Computed values

Calculations on the gas-phase dipolar dissociation e⁻ + In(SiH$_3$) → In⁺ + SiH$_3$⁻ + e⁻ with r2SCAN-D4//ωB97X-D3(BJ) (remark: not checked against measurements) yield a thermochemical threshold energy at 0 K of 6.56 eV.
Calculations on gaseous Se2 (name: diselenium) with ωB97M-V//ωB97X-D3(BJ) (remark: not checked against measurements) yield a vertical ionization energy of 8.96 eV, an adiabatic ionization energy of 8.88 eV, a vertical electron affinity of 1.81 eV and an anion vertical detachment energy of 2.07 eV.
Calculations on an O atom (bonded to 2 Ga and 2 Zn; 2.75 Å from the defect) at an O vacancy holding two H (charge 0; as two H on metals; the missing O was bonded to 2 In, 1 Ga and 1 Zn; nearest metals Ga at 1.7 Å, Zn at 2.0 Å, In at 2.2 Å, In at 2.6 Å and Zn at 3.3 Å) in InGaZnO$_4$ (amorphous, quench rate = 3 K/ps) with LAK on r2SCAN geometries (remark: such values missed their lab check; a learned potential made the glass) yield a quadrupole coupling C_Q of ¹⁷O of 2.64 MHz.
Calculations on indium-site iridium in bixbyite In$_2$O$_3$ [Ia-3] (8a site, CN = 6 (O), d$_{avg}$ = 2.18 Å) with DFT-r2SCAN (remark: a lower state may be missing; the spin is unsure) yield a unpaired electrons (charge +3) of 3, a unpaired electrons (charge +2) of 2, a unpaired electrons (charge +1) of 1, a unpaired electrons (charge 0) of 0.0, a local moment on the Ir atom (charge +3, in its PAW sphere) of 1.53 μB and a local moment on the Ir atom (charge +2, in its PAW sphere) of 1.20 μB.
With scalar-relativistic MP2, we obtain for a pair of neutral Na and Mo atoms in vacuum (lowest state found, referenced to the free atoms) (remark: not checked against measurements) an interaction energy (0.6 Å apart) of 514.4 eV, an interaction energy (0.7 Å apart) of 299.6 eV, an interaction energy (0.8 Å apart) of 187.7 eV, an interaction energy (0.9 Å apart) of 124.7 eV, an interaction energy (1 Å apart) of 84.78 eV and an interaction energy (1.1 Å apart) of 57.83 eV.
With CCSD(T)//ωB97X-D3(BJ), we obtain for the dissociative attachment of a free electron to RhOF (gas phase, products RhF⁻ and O) (remark: not checked against measurements; some of this molecule's thresholds have a large triples correction; a ground state's spin is unsure) a thermochemical threshold energy at 0 K of 2.95 eV.
Calculations on polar orthorhombic (Pca21) HfO2 with Al on 6.25% of the cation sites and compensating vacancies on 1.56% of the O sites ((001) film at +1% biaxial strain, one quasi-random Hf30Al2O63 cell, uniform polarization reversal through the tetragonal structure) with HSE06 on r2SCAN+rVV10 geometries (remark: the tetragonal structure is no minimum here, so the path may pass by others) yield a calculated band gap (at the transition state) of 5.35 eV.
Calculations on a Cl atom (bonded to Mo) of intact adsorbed MoCl5 on clean RuAl(110) slab (areal coverage of 1.00 per square nanometer) with PBEsol ΔSCF on r2SCAN+rVV10 geometries (remark: its lab check passed, but had no case like this; at best metastable, as a reacted form is lower; a charge-transfer final state, so the main line may lie higher) yield a core-level Cl 2p3/2 binding energy (from the Fermi level, calibrated to one measured line) of 197.22 eV.